Computed values

The (11$\bar{2}$0) facet of trigonal Co$_{4}$NiCu [No. 156] (4.9 Å slab) was studied in PBEsol, where its avg. NN distance r$_{NN}$ equals 2.360 Å, its z$_{max}$ − z$_{min}$ of the slab's atomic positions equals 3.640 Å and its minimum distance between any two atoms equals 2.318 Å. Within PBEsol, the (100) facet of monoclinic Ta$_{6}$Nb$_{5}$ [No. 12] (5.9 Å slab) is found to have a surface energy of 2.9 J/m^2. A neutral carbon vacancy defect in cubic La$_{3}$TlC [No. 221] (35-atom supercell) was studied in HSEsol, where its electronic DOS in a window of about ±0.4 eV centered on the Fermi energy equals 0.495 states/eV per atom. The (100) surface of CoPt2Cu4 [Immm] (6.7 Å film) was studied in WC (remark: doubtful: it includes the strain energy of another functional's geometry), where its surface energy equals 2.3 J/m^2. Within TASK, V substituting for Ca in CaAl2O4 [P21/m] (1 in 4) is found to have a total spin magnetic moment of the cell of 2.999 μ_B and a largest local magnetic moment (spin contribution) of 2.771 μ_B. Within LDA, a neutral calcium vacancy defect in johachidolite CaAlB$_{3}$O$_{7}$ (48-atom supercell) is found to have a total spin magnetic moment of the cell of 2 μ_B and a largest local magnetic moment (spin contribution) of 0.242 μ_B. Within HSE12, a (11-20) film of HfN (approximately 8 Å thick) is found to have a work function φ of 3.7 eV. Within SevenNet-l3i5 (machine-learned potential), triclinic YRu$_{4}$As$_{2}$P$_{10}$ [No. 1] is found to have a formation energy of -0.6 eV/atom.